a-InGaO (In:Ga = 1:5), Ga atom (bonded to 4 O; 2.66 Å from the defect) at interstitial H (charge +1; as a hydroxyl; nearest metals Ga at 2.4 Å, Ga at 2.5 Å, In at 2.5 Å, Ga at 2.7 Å and Ga at 3.3 Å) by r2SCAN (remark: not checked against measurements; a learned potential made the glass; without the cell's charged background, about 0.2 eV higher per unit of positive charge; with the core hole its sign may differ) => initial-state Ga 1s binding-energy shift (relative to its element's mean in the defect-free film) 0.14 eV, initial-state Ga 1s binding-energy shift (relative to the same atom without the defect) 0.16 eV
non-crystalline Ga₂O₃, Ga atom (with a share of the trapped electrons; neighbours O at 1.93, 1.96, 1.98 and 1.98 Å; nearest metal Ga at 2.53 Å; 1.55 Å from the defect) at an O vacancy (charge 0; the missing O was bonded to 3 Ga; nearest metals Ga at 1.4 Å, Ga at 1.5 Å, Ga at 2.3 Å, Ga at 3.3 Å and Ga at 3.3 Å) by r2SCAN (remark: not checked against measurements; a learned potential made the glass; with the core hole its sign may differ) => initial-state Ga 1s binding-energy shift (relative to its element's mean in the defect-free film) 0.07 eV, initial-state Ga 1s binding-energy shift (relative to the same atom without the defect) 0.11 eV
a-InGaZnO (In:Ga:Zn = 1:4:1), Ga atom (bonded to 5 O; to 4 O without the defect; 3.68 Å from the defect) at an O vacancy (charge 0; the missing O was bonded to 3 Ga; nearest metals Ga at 1.4 Å, Ga at 1.7 Å, Ga at 2.0 Å, Ga at 3.3 Å and Ga at 3.7 Å) by r2SCAN (remark: not checked against measurements; a learned potential made the glass; includes a lasting rearrangement of the glass; with the core hole its sign may differ) => initial-state Ga 1s binding-energy shift (relative to its element's mean in the defect-free film) 0.34 eV, initial-state Ga 1s binding-energy shift (relative to the same atom without the defect) 0.45 eV
amorphous phase of InGaZnO₄ (270 K/ps quench), Ga atom (bonded to 5 O; 3.39 Å from the defect) at two interstitial H from a split H2 (charge 0; as one H on metal and a hydroxyl; the metals nearest to either H are Zn at 1.7 Å, In at 2.1 Å, Zn at 2.5 Å, Zn at 2.5 Å and In at 2.7 Å) by r2SCAN (remark: not checked against measurements; a learned potential made the glass; with the core hole its sign may differ) => initial-state Ga 1s binding-energy shift (relative to its element's mean in the defect-free film) 0.01 eV, initial-state Ga 1s binding-energy shift (relative to the same atom without the defect) -0.05 eV